Simulation summary

At the HSE06-D3(BJ)//r²SCAN+rVV10 level, the reaction FC6H4NH2* → FC6H4NH2 at a full inhibitor layer of FC6H4NH2 (bound by FC6H4NH2 + OH* → C6H5NF* + H2O; 3.3 per nm²) on amorphous HfO2 with 6.7 OH per nm² (1.19 nm² cell) (remark: r2SCAN+rVV10 missed its lab check on layers' densities and losses; one patch of a glass that a learned potential made) shows a reaction energy (to the adsorbed products) of -0.04 eV, a reaction energy (to the separated products) of 1.38 eV and a desorption energy of the gaseous product of 1.42 eV.
At the optB88-vdW//r²SCAN+rVV10 level, the reaction [C4H9S]* + SiH3(NSi2H6) → NSi2H6* + [C4H9S]SiH3 at a full inhibitor layer of butanethiol (bound by BuSH → C4H9S* + ½ H2; 6.1 per nm²), less one molecule per cell, on bare (111) face of copper (slab cell with a surface area of 1.48 nm²) (remark: not checked against measurements; other bonds change too) shows a reaction energy (from the separated reactants to the separated products) of 1.92 eV.